Calculated properties

NiAl(110)–Ta<sub>2</sub>Si(101) (CuAl2 structure) interface
functional: r2SCAN+rVV10
Young's contact angle: 35 °

ZnCu<sub>2</sub>GeTe<sub>2</sub>S<sub>2</sub> in Fmm2, No. 42
functional: r2SCAN
RMS atomic displacement (S, a axis, 298 K): 0.099 Å
root-mean-square displacement of sulfur atoms along b at 298 K: 0.097 Å
298 K rms displacement ⟨u_c²⟩^(1/2) of sulfur atoms: 0.097 Å

FeMnTiHf in P4mm, No. 99
functional: r2SCAN + SOC
Hf orbital magnetic moment (spin quantization axis along c): -0.086 μ_B
Ti orbital magnetic moment (spin quantization axis along c): -0.014 μ_B
Fe orbital magnetic moment (spin quantization axis along c): 0.033 μ_B
Ti orbital magnetic moment (spin quantization axis along a): -0.024 μ_B

SmIr₃B₂ in P6/mmm
functional: HSE06
undoped electrical conductivity over relaxation time at 300 K: 360 ×10¹⁸ per Ω m s
undoped electrical conductivity over relaxation time at 600 K: 360 ×10¹⁸ per Ω m s
undoped electrical conductivity over relaxation time at 900 K: 360 ×10¹⁸ per Ω m s

MgNi9Sb2 in P4/mmm
functional: r2SCAN + SOC
MAE per unit volume: -0.064 MJ/m³
magnetocrystalline energy: -0.059 meV per magnetic atom

PtPd<sub>9</sub>Cr<sub>2</sub> in P4/mmm, No. 123
functional: r2SCAN + SOC
Cr orbital magnetic moment (spin quantization axis along c): 0.002 μ_B
Cr orbital magnetic moment (spin quantization axis along a): 0.009 μ_B

Pbcn Mo<sub>2</sub>C(010)/P-4m2 AlInAs<sub>2</sub>(100) [zincblende (110)] interface
functional: r2SCAN+rVV10
remark: this method failed a lab check: work of separation
work of interfacial separation: 2.37 J/m2

Ca5Ge2Sb in I4/mcm
functional: r2SCAN
5p orbital population per Sb atom (occupied states): 4.9
occupied Sb 5p band centre relative to the VBM: -2.54 eV

Cs<sub>2</sub>Mo<sub>3</sub>O<sub>12</sub>Te in P6<sub>3</sub>, No. 173
functional: r2SCAN
upper bound on the polarization switching barrier: 87.0 meV per atom
upper bound on the polar well depth: 87.0 meV per atom
ideal polarisation reversal field (upper limit): 23.9 MV/cm

GdCsS<sub>4</sub> in P4/nbm, No. 125
functional: r2SCAN + SOC
Gd orbital magnetic moment (spin quantization axis along c): 0.015 μ_B
Gd orbital magnetic moment (spin quantization axis along a): 0.018 μ_B

Ni2Sc2O7 in Fd-3m
functional: GW (G₀W₀@r2SCAN)
calculated band gap E<sub>g</sub>: 1.52 eV

gamma-BiB3O6 in P21/c, Ge on B's site, site 4e at 0.32 0.66 0.79, in the growth that favours it most
functional: r2SCAN with HSE06 band edges
E<sub>f</sub>(q = +1, E<sub>F</sub> = E<sub>VBM</sub>): -1.23 eV

In<sub>2</sub>FeNa<sub>3</sub>O<sub>6</sub> in C2/m, No. 12
functional: r2SCAN + SOC
MAE per unit volume: 0.031 MJ/m³
magnetocrystalline energy: 0.028 meV per magnetic atom

HfRh3B in Pm-3m, holes
functional: HSE06 + SOC
peak relaxation-time-normalized power factor at 300 K: 32 ×10¹⁰ W/(m K² s)
peak relaxation-time-normalized power factor at 600 K: 58 ×10¹⁰ W/(m K² s)
peak relaxation-time-normalized power factor at 900 K: 84 ×10¹⁰ W/(m K² s)

P4/mbm Hf3Si2(110) on Cmc21 Sr2Nb2O7(010)
functional: r2SCAN+rVV10 with HSE06 band edges
remark: this method failed a lab check: a barrier's change between two metals on one substrate
Φ<sub>Bn</sub>: 0.08 eV

Pt<sub>2</sub>Sc<sub>3</sub>Si<sub>4</sub> in C2/m, No. 12
functional: r2SCAN
platinum electric field gradient (V<sub>zz</sub>): 20.9 ×10²¹ V/m²
Pt-site field-gradient asymmetry parameter: 0.01

stephanite (Ag<sub>5</sub>SbS<sub>4</sub>), at the r2SCAN geometry
functional: G₀W₀@PBE
calculated E<sub>g</sub>^dir: 1.35 eV
experiment: band gap = 1.6 eV (stephanite)

HgPtPu in Cmcm, No. 63
functional: r2SCAN
platinum electric field gradient (V<sub>zz</sub>): 32.0 ×10²¹ V/m²
Pt-site field-gradient asymmetry parameter: 0.95
mercury electric field gradient (V<sub>zz</sub>): -24.7 ×10²¹ V/m²
Hg-site field-gradient asymmetry parameter: 0.17
abs(C<sub>Q</sub>) for Hg: 231 MHz
frequency of the uppermost Hg NQR line: 116 MHz

FeRh5 in C2/m
functional: r2SCAN + SOC
MAE per unit volume: 0.99 MJ/m³
magnetocrystalline energy: 0.50 meV per magnetic atom

Co<sub>3</sub>La<sub>2</sub> in Immm, No. 71
functional: r2SCAN + SOC
MAE per unit volume: 0.26 MJ/m³
magnetocrystalline energy: 0.055 meV per magnetic atom

CrCsGe<sub>2</sub>Br<sub>8</sub> in P-3, No. 147
functional: r2SCAN + SOC
MAE per unit volume: -0.020 MJ/m³
magnetocrystalline energy: -0.046 meV per magnetic atom

CrMn<sub>2</sub>NaF<sub>8</sub> in Cmmm, No. 65
functional: r2SCAN + SOC
MAE per unit volume: 0.067 MJ/m³
magnetocrystalline energy: 0.021 meV per magnetic atom

InPdHo in P-62m, No. 189
functional: r2SCAN
lowest-energy plasmon: 12.28 eV
width of the hyperbolic region: 0.00 eV

Al<sub>3</sub>Ir<sub>2</sub>NiSc<sub>3</sub> in P-62m, No. 189
functional: r2SCAN
abs(C<sub>Q</sub>) for Ir: 511 MHz
frequency of the uppermost Ir NQR line: 256 MHz